We ran GGA-PBEsol on MgPd₂Ga in Cmcm, No. 63 (remark: without LO-TO splitting) and found that its maximum zone-center phonon frequency (no LO-TO splitting) is 307 cm-1.

When SrPdF6 in Fm-3m (+3% biaxial strain in the (001) plane) is calculated with GGA-PBEsol (remark: without LO-TO splitting), the maximum zone-center phonon frequency (no LO-TO splitting) is 596 cm-1.

We ran PET-OMAD-S (machine-learned potential) on Mg₄S₂SeTe in Cm, No. 8 (remark: without LO-TO splitting) and found that its maximum zone-center phonon frequency (no LO-TO splitting) is 327 cm-1.

We ran r²SCAN on Cs2K2ZnP2 in R-3m (+0.75% biaxial strain in the (11-20) plane) (remark: without LO-TO splitting) and found that its maximum zone-center phonon frequency (no LO-TO splitting) is 409 cm-1.

We ran r²SCAN on Hg₆SeTe₅ in P4̄m2, No. 115 (remark: without LO-TO splitting) and found that its maximum zone-center phonon frequency (no LO-TO splitting) is 145 cm-1.

When niobium diphosphide in C2/m, No. 12 (+0.5% biaxial strain in the (001) plane) is calculated with PET-OMat-S (machine-learned potential) (remark: without LO-TO splitting), the maximum zone-center phonon frequency (no LO-TO splitting) is 388 cm-1.

When AgPN₂ in I4̄2d, No. 122 (at 4 GPa) is calculated with r²SCAN (remark: without LO-TO splitting), the maximum zone-center phonon frequency (no LO-TO splitting) is 1119 cm-1.

When MgY₂Cu in P4/mmm, No. 123 is calculated with GGA-PBEsol (remark: without LO-TO splitting), the maximum zone-center phonon frequency (no LO-TO splitting) is 223 cm-1.